Calculated properties

[detailed balance with unit sticking on r2SCAN+rVV10//rev-vdW-DF2] BH2F/Ir(211) (remark: the same calculation in rev-vdW-DF2 missed its lab check on binding energies; a bond is so stretched that an adsorbate may be little more than its pieces; some starts fell apart, so it may be short-lived): lg(k_des/s⁻¹) at T = 200 °C = -1.0, lg(k_des/s⁻¹) at T = 300 °C = 2.0, lg(k_des/s⁻¹) at T = 400 °C = 4.1
[detailed balance with unit sticking on rev-vdW-DF2] HF surface species on NiSi(010) with Ni and Si in the outermost layer (axis lengths b < a < c) (remark: this method missed its lab check on binding energies): lg(k_des/s⁻¹) at T = 200 °C = 11.8, lg(k_des/s⁻¹) at T = 300 °C = 12.1, lg(k_des/s⁻¹) at T = 400 °C = 12.3
[detailed balance with unit sticking on r2SCAN+rVV10//rev-vdW-DF2] SiI3CH3 adsorbed on the (110) facet of tetragonal-phase MoSi2 terminated by molybdenum and silicon (remark: the same calculation in rev-vdW-DF2 missed its lab check on binding energies): lg(k_des/s⁻¹) at T = 200 °C = -11.5, lg(k_des/s⁻¹) at T = 300 °C = -6.5, lg(k_des/s⁻¹) at T = 400 °C = -3.0
[detailed balance with unit sticking on rev-vdW-DF2] HF adsorbed on Si-terminated PtSi(011) (axes b < a < c) (remark: this method missed its lab check on binding energies): lg(k_des/s⁻¹) at T = 200 °C = 11.7, lg(k_des/s⁻¹) at T = 300 °C = 12.0, lg(k_des/s⁻¹) at T = 400 °C = 12.1
[detailed balance with unit sticking on r2SCAN+rVV10//rev-vdW-DF2] Al(CH3)F2/Mo(110) (remark: the same calculation in rev-vdW-DF2 missed its lab check on binding energies; some starts fell apart, so it may be short-lived): lg(k_des/s⁻¹) at T = 200 °C = -5.2, lg(k_des/s⁻¹) at T = 300 °C = -1.4, lg(k_des/s⁻¹) at T = 400 °C = 1.3
[detailed balance with unit sticking on r2SCAN+rVV10//rev-vdW-DF2] HI on the Si-terminated (111) surface of CoSi2 (remark: the same calculation in rev-vdW-DF2 missed its lab check on binding energies; some starts fell apart, so it may be short-lived): lg(k_des/s⁻¹) at T = 200 °C = 12.0, lg(k_des/s⁻¹) at T = 300 °C = 12.4, lg(k_des/s⁻¹) at T = 400 °C = 12.6
[detailed balance with unit sticking on r2SCAN+rVV10//rev-vdW-DF2] HCN adsorbed at the Al-terminated γ-TiAl(110) surface (remark: the same calculation in rev-vdW-DF2 missed its lab check on binding energies; the slab's lower magnetic state isn't used): lg(k_des/s⁻¹) at T = 200 °C = -10.5, lg(k_des/s⁻¹) at T = 300 °C = -5.7, lg(k_des/s⁻¹) at T = 400 °C = -2.4
[detailed balance with unit sticking on optB88-vdW//rev-vdW-DF2] Cu(Me-amd) adsorbed on Cu(111), Me-amd: N,N'-dimethylacetamidinate (remark: the same calculation in rev-vdW-DF2 missed its lab check on binding energies): lg(k_des/s⁻¹) at T = 200 °C = -12.3, lg(k_des/s⁻¹) at T = 300 °C = -6.7, lg(k_des/s⁻¹) at T = 400 °C = -2.9
[detailed balance with unit sticking on rev-vdW-DF2] SiClI3 adsorbed on Ni-terminated δ-Ni2Si(100) (axes b < a < c) (remark: this method missed its lab check on binding energies; some starts fell apart, so it may be short-lived): lg(k_des/s⁻¹) at T = 200 °C = -2.0, lg(k_des/s⁻¹) at T = 300 °C = 1.3, lg(k_des/s⁻¹) at T = 400 °C = 3.6
[detailed balance with unit sticking on rev-vdW-DF2] HCN adsorbed on Si/Ti-terminated C54-TiSi2(131) (axes a < b < c) (remark: this method missed its lab check on binding energies; the surface itself rearranges): lg(k_des/s⁻¹) at T = 200 °C = -4.6, lg(k_des/s⁻¹) at T = 300 °C = -0.8, lg(k_des/s⁻¹) at T = 400 °C = 1.8
[detailed balance with unit sticking on rev-vdW-DF2] CH3C(CH3)O/Co(0001) (remark: this method missed its lab check on binding energies): lg(k_des/s⁻¹) at T = 200 °C = 9.0, lg(k_des/s⁻¹) at T = 300 °C = 10.6, lg(k_des/s⁻¹) at T = 400 °C = 11.7
[detailed balance with unit sticking on optB88-vdW//rev-vdW-DF2] SiI2 on the Si-terminated (10-12) surface of TaSi2 (remark: the same calculation in rev-vdW-DF2 missed its lab check on binding energies; some starts fell apart, so it may be short-lived): lg(k_des/s⁻¹) at T = 200 °C = -5.1, lg(k_des/s⁻¹) at T = 300 °C = -1.3, lg(k_des/s⁻¹) at T = 400 °C = 1.4
[detailed balance with unit sticking on optB88-vdW//rev-vdW-DF2] RuOF4 adsorbed on Ru(0001) (remark: the same calculation in rev-vdW-DF2 missed its lab check on binding energies): lg(k_des/s⁻¹) at T = 200 °C = -32.0, lg(k_des/s⁻¹) at T = 300 °C = -23.4, lg(k_des/s⁻¹) at T = 400 °C = -17.4
[detailed balance with unit sticking on optB88-vdW//rev-vdW-DF2] HfCl3 adsorbed on Hf/N-terminated HfN(100) (remark: the same calculation in rev-vdW-DF2 missed its lab check on binding energies): lg(k_des/s⁻¹) at T = 200 °C = -25.3, lg(k_des/s⁻¹) at T = 300 °C = -17.7, lg(k_des/s⁻¹) at T = 400 °C = -12.5
[detailed balance with unit sticking on RPBE//rev-vdW-DF2] C2H4/W(110) (remark: the same calculation in rev-vdW-DF2 missed its lab check on binding energies): lg(k_des/s⁻¹) at T = 200 °C = 5.6, lg(k_des/s⁻¹) at T = 300 °C = 7.6, lg(k_des/s⁻¹) at T = 400 °C = 9.0
[detailed balance with unit sticking on RPBE//rev-vdW-DF2] WO2F2* on Si-terminated t-WSi2(112) (remark: the same calculation in rev-vdW-DF2 missed its lab check on binding energies): lg(k_des/s⁻¹) at T = 200 °C = -0.3, lg(k_des/s⁻¹) at T = 300 °C = 2.8, lg(k_des/s⁻¹) at T = 400 °C = 5.1
[detailed balance with unit sticking on rev-vdW-DF2] Al(C2H5)2Cp adsorbed on Al/Ni-terminated NiAl(110) (remark: this method missed its lab check on binding energies; some starts fell apart, so it may be short-lived): lg(k_des/s⁻¹) at T = 200 °C = 5.0, lg(k_des/s⁻¹) at T = 300 °C = 7.5, lg(k_des/s⁻¹) at T = 400 °C = 9.2
[detailed balance with unit sticking on r2SCAN+rVV10//rev-vdW-DF2] atomic I adsorbed on Mo/N-terminated β-Mo2N(001) (remark: the same calculation in rev-vdW-DF2 missed its lab check on binding energies): lg(k_des/s⁻¹) at T = 200 °C = -28.0, lg(k_des/s⁻¹) at T = 300 °C = -20.7, lg(k_des/s⁻¹) at T = 400 °C = -15.5
[detailed balance with unit sticking on optB88-vdW//rev-vdW-DF2] AlCl2I on the Al-terminated (110) surface of Al3Ta (remark: the same calculation in rev-vdW-DF2 missed its lab check on binding energies): lg(k_des/s⁻¹) at T = 200 °C = -7.6, lg(k_des/s⁻¹) at T = 300 °C = -3.3, lg(k_des/s⁻¹) at T = 400 °C = -0.3
[detailed balance with unit sticking on optB88-vdW//rev-vdW-DF2] cyclo[C(CHCH3)CHCHCHCH] adsorbate on the Ru/Si-terminated (110) facet of RuSi (CsCl type) (remark: the same calculation in rev-vdW-DF2 missed its lab check on binding energies): lg(k_des/s⁻¹) at T = 200 °C = 1.9, lg(k_des/s⁻¹) at T = 300 °C = 4.8, lg(k_des/s⁻¹) at T = 400 °C = 6.7
[detailed balance with unit sticking on RPBE//rev-vdW-DF2] AlCp adsorbed on Al-terminated RuAl(100) (remark: the same calculation in rev-vdW-DF2 missed its lab check on binding energies): lg(k_des/s⁻¹) at T = 200 °C = 11.8, lg(k_des/s⁻¹) at T = 300 °C = 12.4, lg(k_des/s⁻¹) at T = 400 °C = 12.8
[detailed balance with unit sticking on rev-vdW-DF2] SiCl4/Rh(211) (remark: this method missed its lab check on binding energies): lg(k_des/s⁻¹) at T = 200 °C = 7.6, lg(k_des/s⁻¹) at T = 300 °C = 9.0, lg(k_des/s⁻¹) at T = 400 °C = 9.9
[detailed balance with unit sticking on r2SCAN+rVV10//rev-vdW-DF2] adsorbed SiCl3N(CH3)2 on Co/Si-terminated CoSi(100) (remark: the same calculation in rev-vdW-DF2 missed its lab check on binding energies; an adsorbed state has a lower form, perhaps behind a barrier; the slab's lower magnetic state isn't used): lg(k_des/s⁻¹) at T = 200 °C = 6.0, lg(k_des/s⁻¹) at T = 300 °C = 8.0, lg(k_des/s⁻¹) at T = 400 °C = 9.4
[detailed balance with unit sticking on optB88-vdW//rev-vdW-DF2] iPr-dad adsorbed on Ni(111), iPr-dad: 1,4-diisopropyl-1,4-diazabutadiene (remark: the same calculation in rev-vdW-DF2 missed its lab check on binding energies): lg(k_des/s⁻¹) at T = 200 °C = -7.9, lg(k_des/s⁻¹) at T = 300 °C = -3.1, lg(k_des/s⁻¹) at T = 400 °C = 0.3